First-principles data

PdEu [Cmcm] was studied in PBEsol (remark: doubtful: the average over energy may be far from the value at the Fermi level itself, and can even change the other way), where its mean density of states in a window of roughly ±0.2 eV centred on E_F equals 4.859 states/eV per atom.
Within evGW@r2SCAN, Ga3YB4O12 [R32] (at 16 GPa) is found to have a computed VBM–CBM gap of 8.80 eV.
Within MACE-MPA-0 (machine-learned potential), ZrYBa2O6 [C2/m] (under biaxial strain of +2.25% in the (010) plane, other dimensions fixed) is found to have an energy difference ΔE with respect to the unstrained lattice of 12.43 meV atom⁻¹ and an avg. in-plane stress (+ = tension) of 5.139 GPa.
V2W5 [I4/mmm] was studied in optB88-vdW, where its mean density of states in a window of roughly ±0.2 eV centred on E_F equals 0.517 states/eV per atom.